AlMe2Cl on clean NiAl(110), non-dissociative adsorption, θ = 1.08 nm⁻²
functional: rev-vdW-DF2
min. d(Al–Ni), adsorbate Al to surface Ni: 2.51 angstrom

AlMe2Cl on clean Ni(100), non-dissociative adsorption, θ = 1.04 nm⁻²
functional: vdW-DF2
remark: at best metastable, as a reacted form is lower in r2SCAN+rVV10
min. d(Al–Ni), adsorbate Al to surface Ni: 2.41 angstrom